First-principles data

Task: estimate the r2SCAN+rVV10 with HSE06 band edges result for the Sn(100)/Sc2O3(110) (bixbyite type) interface.
Answer: n-type Schottky barrier height 2.00 eV

Task: estimate the r2SCAN+rVV10 result for RuAl(110)/MoSSe monolayer (Se side down).
Answer: unrelaxed work of separation W_sep 1.25 J m-2, sheet-to-surface distance 2.51 Å, WF of the contact 4.83 eV and sheet-induced vacuum level shift 0.396 eV

Q: What does r2SCAN+rVV10 give for W2C(010) [Pbcn] on top of V3Si(110) [Pm-3n]?
A: The work of separation W_sep is 6.39 J m-2, the shortest nearest-neighbour distance across the interface is 1.94 Å and the contact potential across the interface is 0.778 eV.

Q: What does r2SCAN+rVV10 give for Al(100) [Fm-3m] on top of HfSiO4(101) [I4_1/amd], coincidence cell 3 (remark: this method failed a lab check: work of separation)?
A: The work of separation W_sep is 1.25 J m-2.

Task: estimate the r2SCAN+rVV10 result for YI3(0001) [R-3] on top of Cd2GeAs4(100) [Pnma].
Answer: work of separation W_sep 0.224 J m-2, shortest nearest-neighbour distance across the interface 3.72 Å and interface dipole -0.265 eV

Q: What does dielectric-dependent PBE0 give for a-Ta0.7Al0.3O2.2 on top of 4H-SiC (remark: a learned potential made the glass)?
A: The theoretical band gap of the dielectric is 6.09 eV.

Q: What does r2SCAN+rVV10 with HSE06 band edges give for P63/mmc AuSn(10-11) on Fm-3m PbTe(100) (remark: this method failed a lab check: a barrier's change between two metals on one substrate)?
A: The p-type Schottky barrier height is 0.639 eV.

Q: What does r2SCAN+rVV10 with HSE06 band edges give for C2/m HgCdO2(11-1) on I-42d CuGaSe2(110)?
A: The valence band offset of HgCdO2 with respect to CuGaSe2 is -1.42 eV and the conduction band offset of HgCdO2 with respect to CuGaSe2 is -0.934 eV.

Q: What does r2SCAN+rVV10 give for LaAlO3(110) [Pm-3m] on top of BN(110) [F-43m]?
A: The work of separation W_sep is 1.62 J m-2, the shortest nearest-neighbour distance across the interface is 1.53 Å and the interface dipole is -2.02 eV.

Q: What does r2SCAN+rVV10 give for P63mc AlN(10-10) on Immm Li2PdO2(011)?
A: The work of separation W_sep is 2.40 J m-2, the shortest nearest-neighbour distance across the interface is 1.90 Å and the interface dipole is 2.82 eV.

Task: estimate the r2SCAN+rVV10 with HSE06 band edges result for I41/amd TiO2(101) on F-43m LiAlGe(110).
Answer: valence band offset of TiO2 with respect to LiAlGe -3.36 eV and conduction band offset of TiO2 with respect to LiAlGe -0.0881 eV

Task: estimate the r2SCAN+rVV10 result for LiTa3O8(010) [C2/c] on top of Al2O3(01-12) [R-3c].
Answer: work of separation W_sep 2.31 J m-2, shortest nearest-neighbour distance across the interface 1.86 Å and interface dipole 0.130 eV

Q: What does r2SCAN+rVV10 with HSE06 band edges give for LiBr(110) [Fm-3m] on Ag2GeO3(001) [P2_12_12_1]?
A: The valence band offset of LiBr with respect to Ag2GeO3 is -1.13 eV and the conduction band offset of LiBr with respect to Ag2GeO3 is 3.77 eV.

Q: What does r2SCAN+rVV10 with HSE06 band edges give for HfSi2(010) [Cmcm] on an AlGaN2(010) [Pmc2_1] [wurtzite (10-10)] substrate (remark: this method failed a lab check: a barrier's change between two metals on one substrate)?
A: The n-type Schottky barrier height is 1.29 eV and the p-type Schottky barrier height is 3.09 eV.

Q: What does r2SCAN+rVV10 give for TbAs(100) [Fm-3m] on top of InGaZnO4(11-20) [R3m]?
A: The shortest nearest-neighbour distance across the interface is 2.09 Å and the interface dipole is -0.208 eV.

Q: What does r2SCAN+rVV10 give for CoCr2O4(100) [Fd-3m] on top of MgO(100) [Fm-3m]?
A: The work of separation W_sep is 1.27 J m-2, the shortest nearest-neighbour distance across the interface is 1.97 Å and the interface dipole is 1.06 eV.